r2SCAN meta-GGA predicts that the (101) surface of Hf2Co2Au (P4/mbm) (10.2 Å film) has a surface energy σ of 2.08 J/m².
r2SCAN meta-GGA predicts that a (100)-oriented Zn7Cu2La3 surface (C2/m) (8.8 Å film) has a surface energy σ of 0.98 J/m².
HSE06 hybrid DFT gives a (10-10)-oriented Co3Fe2Ge surface (P-3m1) (10.3 Å film) (remark: doubtful: it includes the strain energy of another functional's geometry) a surface energy σ of 2.71 J/m².
r2SCAN+rVV10 predicts that a (100)-oriented Cu2NiSi surface (I-4m2) (3.6 Å film) has a surface energy σ of 1.83 J/m².
SevenNet-l3i5 (machine-learned potential) predicts that a (110)-oriented half-Heusler PdMgSb surface (6.6 Å film) has a surface energy σ of 0.69 J/m².
r2SCAN meta-GGA gives a (110)-oriented Ag4AuBa5 surface (P4/mmm) (8.5 Å film) a surface energy σ of 0.48 J/m².
PBEsol+U+SOC gives a (010)-oriented Ti2UO6 surface (C2/m) (5.6 Å film) (remark: doubtful: it includes the strain energy of another functional's geometry) a surface energy σ of 1.05 J/m².
r2SCAN meta-GGA gives a (010)-oriented KRbSe5 surface (Cm) (8.4 Å film) a surface energy σ of 0.23 J/m².
r2SCAN meta-GGA gives a (11-20)-oriented Co3RhRu2 surface (P3m1) (3.9 Å film) (remark: doubtful) a surface energy σ of 2.67 J/m².
HSE06 hybrid DFT predicts that a (0001)-oriented InPd3 surface (P63/mmc) (6.8 Å film) (remark: doubtful: it includes the strain energy of another functional's geometry) has a surface energy σ of 1.22 J/m².
vdW-DF3-opt2 gives a (010)-oriented NbAlO4 surface (C2/c) (10.1 Å film) a surface energy σ of 1.71 J/m².
MACE-MPA-0 (machine-learned potential) predicts that a (100)-oriented Al3PAsSb surface (C2221) (8.7 Å film) has a surface energy σ of 0.84 J/m².
DFT (PBEsol) predicts that a (11-20)-oriented LiNbO3-type ReLiO3 surface (5.1 Å film) has a surface energy σ of 1.25 J/m².
HSE12 predicts that the (110) surface of Sr2AgZn (P4/mmm) (8.2 Å film) (remark: doubtful: it includes the strain energy of another functional's geometry) has a surface energy σ of 0.53 J/m².
DFT (PBEsol) predicts that a (101)-oriented FeHf4Si surface (P4/mcc) (4.1 Å film) has a surface energy σ of 2.13 J/m².
rev-vdW-DF2 gives a (001)-oriented Sn2Au2Pd surface (C2/c) (9.8 Å film) (remark: doubtful: it includes the strain energy of another functional's geometry) a surface energy σ of 0.89 J/m².
optPBE-vdW gives a (110)-oriented Pb2HgBr4 surface (C2/m) (12.7 Å film) (remark: doubtful: it includes the strain energy of another functional's geometry) a surface energy σ of 0.21 J/m².
DFT (PBEsol) predicts that a (001)-oriented NiPd4Fe4 surface (I4/mmm) (3.6 Å film) has a surface energy σ of 2.13 J/m².
OFR2 gives a (010)-oriented Rh3Ta2 surface (Fdd2) (13.1 Å film) (remark: doubtful: it includes the strain energy of another functional's geometry) a surface energy σ of 2.90 J/m².
HSE06 hybrid DFT predicts that a (101)-oriented AuIr2Si2 surface (I4/mmm) (3.5 Å film) (remark: doubtful: it includes the strain energy of another functional's geometry) has a surface energy σ of 1.83 J/m².
MACE-MPA-0 (machine-learned potential) predicts that a (10-11)-oriented AlFe3Ge surface (R-3m) (4.2 Å film) has a surface energy σ of 1.61 J/m².
MS-B86bl gives a (10-10)-oriented SnFe3Hf2 surface (P63/mmc) (13.1 Å film) (remark: doubtful: it includes the strain energy of another functional's geometry) a surface energy σ of 2.41 J/m².
vdW-DF-cx gives a (010)-oriented YC surface (C2/m) (8.7 Å film) (remark: doubtful: it includes the strain energy of another functional's geometry) a surface energy σ of 1.79 J/m².
DFT (PBEsol) predicts that a (11-20)-oriented Bi2AcLi3 surface (P-3m1) (4.8 Å film) has a surface energy σ of 0.62 J/m².